Calculations on Li2HfMoO6 (R3) with AM05 yield an orientationally averaged effective hole mass (harmonic average) of 2.622 m0.